Simulation summary

Task: estimate the r2SCAN result for Ag₄InGa₄ [No. 137].
Answer: resistivity times mean free path along worst axis 19.6 ×10⁻¹⁶ Ω m²